When Ga on the Si site in quartz (silica) (space group P3221) (charge +1, spin 1, about C1 symmetry, nucleus: O with 2 Si at 1.60 to 1.64 Å, 2.48 Å from the atom with the most spin) is calculated with PBEsol on HSE06 geometries (remark: HSE06, which gave the structure, may spread the hole too far), the ¹⁷O hyperfine coupling (A_xx + A_yy + A_zz)/3 is -4.06 MHz, the ¹⁷O anisotropic HFCC A_aniso (A∥ = A_iso + 2A_aniso) is -9.29 MHz, the ¹⁷O NQCC is -4.08 MHz and the local spin population from Voronoi analysis is 0.113 electrons.
When polar orthorhombic (Pca21) Hf0.5Zr0.5O2 with Y on 6.25% of the cation sites, Ti on 3.12% of the cation sites and compensating vacancies on 1.56% of the O sites (stress-free, one quasi-random Zr15Hf14Y2TiO63 cell, single domain, axis 1 the long one and 3 along the polarization as counted from fluorite) is calculated with hybrid DFT (HSE06) (remark: not checked against measurements), the C11 is 303 GPa, the C22 is 385 GPa, the C33 is 389 GPa, the C23 is 121 GPa, the C13 is 84 GPa and the C12 is 114 GPa.
When an unsupported 5-cation-layer HfO2 (-111) slab cleaved from the monoclinic P21/c phase (NH substituted for O on both faces, 4 per face per 44 Å² cell) is calculated with LDA on r2SCAN+rVV10 geometries (remark: not checked against measurements; sensitive to the arrangement of H), the abs. face-to-face vacuum-level offset is 0.00 eV.
We ran DFT (r2SCAN) on Mn at the fcc Cu Σ13 (431)[-111] symmetric tilt boundary (one solute per 0.98 nm² of boundary area) (remark: this method missed its lab check) and found that its min E_seg vs. substitutional solute in bulk Cu (E_seg < 0: segregation favored) is -0.43 eV.
When the gas-phase dissociative ionization e⁻ + CoCl2(NMe3) → CoCl2 + NMe3⁺ + 2 e⁻ is calculated with ωB97M-V//ωB97X-D3(BJ) (remark: not checked against measurements), the thermochemical onset at 0 K is 9.02 eV.
We ran PBEsol + spin-orbit coupling + Boltzmann transport on bcc W(110) with one adsorbed Ta atom per cell (114 Å² surface cell) (remark: the same calculation in r2SCAN missed its lab check) and found that its fraction of drift momentum lost in surface scattering, 1 - p (0 if specular) is 0.424, its surface-scattering contribution to the resistivity–thickness product per surface, thick-film limit, averaged over current directions is 6.69 μΩ cm nm, its Δρ·d per surface, thick-film limit, I ∥ [001] is 8.10 μΩ cm nm, its Δρ·d per surface, thick-film limit, I ∥ [1-10] is 5.27 μΩ cm nm, its σ_d (diffuse scattering, per defect) is 40.6 Å² and its surface-defect resistivity increase times thickness, referred to the clean surface, per 1 nm⁻² of defects is 6.40 μΩ cm nm.
When the lithium–strontium neutral-atom pair in isolation (lowest-energy state found, classical scattering from the repulsive branch, as a function of c.m. collision energy) is calculated with scalar-relativistic ωB97M-V (remark: not checked against measurements), the momentum transfer cross-section σ_mt at a collision energy of 100 eV is 2.15 Å², the momentum transfer cross-section σ_mt at a collision energy of 300 eV is 1.04 Å², the momentum transfer cross-section σ_mt at a collision energy of 1000 eV is 0.421 Å² and the momentum transfer cross-section σ_mt at a collision energy of 3000 eV is 0.152 Å².
When the reaction PH2* + H* → PH* + H2(g) (elimination from an adsorbed fragment; the group's H leaves with the other site's H, and its P atom bonds to that site) at two neighbouring atoms of a step's edge (Si-PH2 and Si-H) on otherwise H-covered Si(001)-2×1 with unrebonded SB steps (4.73 nm² cell) is calculated with RPBE//r2SCAN+rVV10 (remark: not checked against measurements), the activation barrier is 2.24 eV and the ΔE‡_rev (adsorbed products) is 1.27 eV.
When an O atom (bonded to 1 In and 2 Ga; 2.94 Å from the defect) at an O vacancy (charge 0; the missing O was bonded to 1 In, 1 Ga and 2 Zn; nearest metals Ga at 1.7 Å, Zn at 1.7 Å, In at 2.6 Å, Zn at 2.8 Å and Ga at 3.7 Å) in a-InGaZnO4 (cooling rate 3 K/ps) is calculated with DFT (r2SCAN) (remark: such values missed their lab check; a learned potential made the glass), the ¹⁷O quadrupolar coupling constant C_Q is 5.57 MHz and the asymmetry parameter of the nuclear quadrupole interaction is 0.09.
When the reaction cyclo[C(CH3)CH2CH2CHCH]* → MeCpH* + H* on Sc/Si-terminated ScSi(010) (axes c < a < b) (MeCpH: 1-methylcyclopentadiene) is calculated with harmonic transition-state theory on RPBE//rev-vdW-DF2 (remark: the barrier may be too low, as DFT didn't follow the whole path), the log10 of the backward rate constant in site⁻¹ s⁻¹ at 300 °C and unit coverages is 6.4.
We ran HISS on missing oxygen atom in amorphous In-Ga-Zn oxide with In, Ga and Zn in the atomic ratio 1:4:1 (remark: a learned potential made the glass; leaves out levels buried in the valence band; some of its traps are shallow in r2SCAN, and may ionise in a larger cell) and found that its site-to-site spread (SD) of the occupied defect Kohn-Sham eigenvalue, charge state 0 is 0.50 eV.
We ran optB88-vdW//rev-vdW-DF2 on Mo((CH3)3CN)2Cl2 adsorbed on Mo(110) precovered with 6.8 N per nm² (cell cross-section 1.75 nm^2) (remark: the same calculation in rev-vdW-DF2 missed its lab check on clean surfaces; the surface itself rearranges; the layer rearranges into a higher form than its reference, and a lower one may exist; it may split as it lands; an adsorbed state may be short-lived) and found that its change in adsorption energy relative to the clean surface (positive = weaker binding) is 2.14 eV.
When orthorhombic BaAl2Si2 (space group Cmcm) (r2SCAN-relaxed structure, a < c < b) is calculated with hybrid DFT (HSE06), the Fermi velocity averaged over the Fermi surface is 6.52 ×10⁵ m/s.
We ran harmonic transition-state theory on optB88-vdW//rev-vdW-DF2 on CF2* → CF* + F* on Ru(0001) already carrying 3.9 × 10¹⁴ C adatoms/cm² (cell cross-section 1.02 nm^2) (remark: the same calculation in rev-vdW-DF2 missed its lab check on clean surfaces' barriers; the search may have missed a lower arrangement of the layer) and found that its log₁₀ of the forward rate constant k_f (s⁻¹) at 200 °C is 10.6, its log₁₀ of the forward rate constant k_f (s⁻¹) at 300 °C is 11.0, its log₁₀ of the forward rate constant k_f (s⁻¹) at 400 °C is 11.2 and its log10 of the backward rate constant in site⁻¹ s⁻¹ at 300 °C and unit coverages is 5.3.
We ran rev-vdW-DF2//r2SCAN+rVV10 on the reaction MoCl5 → MoCl4* + Cl* at a full inhibitor layer of acetylacetone (enol) (bound by Hacac + OH* → C5H7O2* + H2O; 3.1 per nm²), less one molecule per cell, on amorphous Ta2O5 with 4.7 OH/nm² (simulation cell cross-section 1.27 nm²) (remark: not checked against measurements; from a constrained structure, not a true saddle; one patch of a glass that a learned potential made; the reference layer relaxed to a lower form; the slab has a lower form) and found that its apparent activation energy relative to the separated reactants is -0.70 eV and its activation energy E_a referenced to the adsorbed state is 0.54 eV.
We ran transition-state theory on rev-vdW-DF2//r2SCAN+rVV10 on the reaction SiH3CH3(g) → SiH2CH3* + H* (dissociative adsorption) at the two atoms of one dimer (bare Si and bare Si) on clean Si0.75Ge0.25(001)-(2×1) surface, pseudomorphically strained to Si (−1.0% strain) (periodic surface cell, 2.36 nm²) (remark: r2SCAN+rVV10 missed its lab check on barriers; one random arrangement of the alloy) and found that its log10(k/s⁻¹) from the adsorbed state at 800 °C is 10.4 and its log10(k/s⁻¹) from the adsorbed state at 1000 °C is 10.7.
When antipolar orthorhombic (Pbca) Hf0.5Zr0.5O2 with Te on 6.25% of the cation sites (stress-free, one quasi-random Hf15Zr15Te2O64 cell) is calculated with r2SCAN+rVV10 (remark: not checked against measurements), the shortest lattice parameter of the pseudocubic cell is 5.031 Å, the intermediate pseudocubic lattice parameter is 5.086 Å and the largest of the three pseudocubic cell lengths is 5.256 Å.
When the aqueous-phase Si–O bond-breaking reaction between H3PO4 and Si(OH)3-OH (extra explicit waters: 3, etchant: 1 M, mechanism: associative) is calculated with ωB97M-V/C-PCM//B3LYP-D4 (remark: this method missed its lab check), the Gibbs free energy of activation ΔG‡ at 25 °C for the greatest climb from the reactants or any previously reached minimum is 61.5 kJ mol⁻¹ and the log10 of the Eyring rate constant per bond (s⁻¹) at 25 °C and 1 M etchant is 2.0.
We ran DFT (r2SCAN) on O on N's site next to O on N's site in wurtzite AlN (space group P63mc) (charge 0) (remark: such values missed their lab check) and found that its N 1s initial-state CLS (binding-energy scale, perfect-crystal reference) of one atom at a distance of 4.2 Å from the defect centre is 0.01 eV, its N 1s initial-state CLS (binding-energy scale, perfect-crystal reference) of one atom at a distance of 4.8 Å from the defect centre is -0.33 eV and its N 1s initial-state CLS (binding-energy scale, perfect-crystal reference) of one atom at a distance of 4.9 Å from the defect centre is -0.38 eV.
When a free-standing (-201) film of 6 cation layers cut from β (C2/m) Ga2O3 (indexed on a 12.2 × 3.0 × 5.8 Å cell, 2×1 cell, with 2 HF taken up on each face per 45 Å² cell) is calculated with r2SCAN+rVV10 (remark: not checked against measurements), the average metal–OH bond length of surface μ_2-OH is 2.00 Å, the Bader group charge averaged over surface OH species with 2-fold cation coordination is -0.64 e, the average metal–OH bond length of surface μ_3-OH is 2.06 Å and the Bader group charge averaged over surface OH species with 3-fold cation coordination is -0.65 e.
We ran ωB97M-V//r2SCAN+rVV10 on the reaction HfCl4 → HfCl3* + Cl* on amorphous Al2O3 with 7.2 OH/nm² (simulation cell cross-section 1.11 nm²) (remark: not checked against measurements; one patch of a glass that a learned potential made; other bonds change too; the product is barely a minimum; the slab has a lower form) and found that its energy of the adsorbed products relative to the separated reactants is -2.68 eV.
When the initial uptake of tricarbonyl(trimethylenemethane)ruthenium after the inhibitor 3-hexyne (100 Pa; a full layer wherever it stays) on bare TiN(100) vs. amorphous SiO2 (4.1 OH nm⁻²) (partial pressure of the precursor: 10 Pa) is calculated with transition-state theory on rev-vdW-DF2//r2SCAN+rVV10 (no better than guessing on published processes) (remark: this method missed its lab check on sticking probabilities; first steps on ideal surfaces, not a film's selectivity; one patch of a glass that a learned potential made; the limits are for a further step that takes 1 s or no time; the reference surface relaxed to a lower form; the slab has a lower form; this approach missed its lab check on selectivity; uptake on TiN(100) is rough), the log₁₀ of uptake rate on TiN(100) over SiO2 (lower limit, 150 °C) is 2.6, the log₁₀ of uptake rate on TiN(100) over SiO2 (lower limit, 250 °C) is -0.4, the log₁₀ of uptake rate on TiN(100) over SiO2 (lower limit, 350 °C) is -15.7, the upper end of the estimated range of log10 of the TiN(100)-to-SiO2 uptake rate ratio at 150 °C is 7.3, the upper end of the estimated range of log10 of the TiN(100)-to-SiO2 uptake rate ratio at 250 °C is 7.9 and the upper end of the estimated range of log10 of the TiN(100)-to-SiO2 uptake rate ratio at 350 °C is -6.5.
When the magnesium–zinc neutral-atom pair in isolation (lowest-energy state found, classical scattering from the repulsive branch, as a function of c.m. collision energy) is calculated with scalar-relativistic r2SCAN (remark: not checked against measurements), the momentum transfer cross-section σ_mt at a collision energy of 100 eV is 2.89 Å², the momentum transfer cross-section σ_mt at a collision energy of 300 eV is 1.71 Å², the momentum transfer cross-section σ_mt at a collision energy of 1000 eV is 0.821 Å² and the momentum transfer cross-section σ_mt at a collision energy of 3000 eV is 0.376 Å².
We ran r2SCAN + T-matrix and Boltzmann transport on interstitial Al in 3C-silicon carbide (N_defect = 1e20 cm^-3, charge state +3, free-carrier scattering omitted) (remark: this method missed its lab check on dopants that give free carriers; the defect's scattering is probably a little low; may not be converged in the phonon mesh) and found that its κ_L (300 K, massless defect, IFC perturbation only) is 316 W/m-K.